Task: estimate the GGA-PBEsol result for ScLaO3 (P-3m1).
Answer: a-axis lattice constant 3.680 Å, unit-cell edge length c 11.46 Å, ρ 5.730 g/cm³ and average distance from each atom to its closest neighbor 2.215 Å
When ScLaO3 (perovskite, Pnma) is measured, the density is 5.786 g/cm³ (from unit-cell volume).

Q: What does PBE+U give for Sr2Co2Zn5F18 (P-1)?
A: The a-axis lattice constant is 6.899 Å, the b is 7.383 Å and the unit-cell edge length c is 7.657 Å.

Q: What does GGA-PBE give for HfSc2BaO6 (R32)?
A: The a-axis lattice constant is 5.735 Å, the unit-cell edge length c is 14.29 Å, the ρ is 6.141 g/cm³ and the average distance from each atom to its closest neighbor is 2.069 Å.

Task: estimate the r²SCAN result for Ge2SeTe (Cm) (Cm order with 39% unlike pairs).
Answer: a-axis lattice constant 13.74 Å, b 4.062 Å, unit-cell edge length c 11.89 Å, ρ 5.634 g/cm³, average distance from each atom to its closest neighbor 2.688 Å and lattice angle β of the conventional cell 110.3 deg

Task: estimate the GGA-PBEsol result for Ta2GeTe (Imm2) (+1.5% biaxial strain in the (010) plane).
Answer: a-axis lattice constant 3.579 Å, b 3.560 Å, unit-cell edge length c 12.09 Å, ρ 12.12 g/cm³, average distance from each atom to its closest neighbor 2.662 Å and min. Ge–1NN distance 2.607 Å

Q: What does r²SCAN give for ordered CdSe0.75Te0.25 (P3m1)?
A: The a-axis lattice constant is 4.415 Å, the unit-cell edge length c is 14.41 Å, the ρ is 5.559 g/cm³ and the average distance from each atom to its closest neighbor is 2.678 Å.

Task: estimate the GGA-PBEsol result for Ni3CoSi8 (Pm-3m).
Answer: a-axis lattice constant 5.356 Å, ρ 4.969 g/cm³, average distance from each atom to its closest neighbor 2.308 Å, min. Ni–1NN distance 2.325 Å and longest Ni bond length in the first coordination shell 2.325 Å

Q: What does GGA-PBE give for InAlSc4N6 (C2)?
A: The a-axis lattice constant is 5.508 Å, the b is 9.542 Å, the unit-cell edge length c is 5.467 Å, the ρ is 4.978 g/cm³, the average distance from each atom to its closest neighbor is 2.182 Å and the lattice angle β of the conventional cell is 109.6 deg.